Calculated properties

Within HSE06, a Fe_Mg center in MgZnO₂ [Pmc2₁] (an ordered alloy) is found to have a nearest-neighbor Fe-O distance (charge state +1) of 1.89 angstrom, a Δr(Fe) from the lattice site, q = +1 of 0.01 angstrom, a nearest-neighbor Fe-O distance (charge state 0) of 1.98 angstrom and a Δr(Fe) from the lattice site, q = 0 of 0.03 angstrom.